Computed values

- Mo (space group Im$\bar{3}$m), Ti-P pair (Ti on Mo's site and P on Mo's site), 108-site supercell, pair separation 3.03 Å, lattice-site separation 3.15 Å, 4 common host neighbors: RPBE on rescaled r2SCAN geometries (remark: the same calculation in r2SCAN missed its lab check on indium's pairs in Cu and Ag) binding energy (positive for attraction) 0.013 eV
- Ru (space group P6$_3$/mmc), Mn-N pair (Mn on Ru's site and interstitial N), supercell with 96 lattice sites: r2SCAN (remark: not checked against measurements; the functionals find different magnetic states) binding energy (most stable structure identified, positive for attraction and negative for repulsion) 0.556 eV
- Cu (space group Fm$\bar{3}$m), Mn-Cl pair (Mn on Cu's site and Cl on Cu's site), 108-site supercell, pair separation 3.74 Å, lattice-site separation 3.57 Å, 4 common host neighbors: r2SCAN (remark: this method missed its lab check on indium's pairs in Cu and Ag) binding energy (positive for attraction) -0.051 eV